Calculated properties

Formula & Space group & Theory & Remark & Excess enthalpy over a mechanical mixture of F-43m AlSb and F-43m AlP [meV per atom] \\
\hline
Al4Sb3P & P-43m & LDA (VWN) & doubtful: it includes the strain energy of another functional's geometry & 45.68 \\
Al4SbP3 & P-43m & LDA (VWN) & doubtful: it includes the strain energy of another functional's geometry & 56.89 \\